adsorbed CH3C(C)CHC on Ru(0001) was studied in rev-vdW-DF2, where its shortest bond from adsorbate C to surface Ru equals 2.01 Å, its longest C-C bond length within the adsorbate equals 1.50 Å and its C-H bond length within the adsorbate equals 1.10 Å.